Simulation summary

According to LAK with a full core hole on r²SCAN geometries, an O atom (neighbours Zn at 1.85 Å (which has 3 O), Ga at 1.88 Å (4 O), Zn at 2.00 Å (4 O), Zn at 2.09 Å (4 O)) in amorphous InGaZnO4 with a low mass density of 5.24 g cm⁻³ (defect-free cell from quench 5, reconstructed into a lower-energy geometry, 1 eV spectral smearing, energy scale anchored to the experimental peak of ZnO) (remark: such values missed their lab check; a learned potential made the glass) has an O K-edge absorption onset at a cross section of 0.25 Mb of 532.45 eV, an E_centroid (O K-edge XAS, 528–548 eV) of 538.95 eV, a 1st peak energy in O K-XANES (of 2 peaks) of 536.1 eV and an O K-edge photoabsorption peak location (no. 2 of 2) of 547.0 eV.